* yttrium hafnium oxide Y2HfO5 [C2/c]: r2SCAN B/G 2.47, longitudinal sound velocity 6.06 km/s, sound velocity vT (shear mode) 3.11 km/s, mean sound speed 3.48 km/s, ΘD 429 K, κph,min 1.2 W m⁻¹ K⁻¹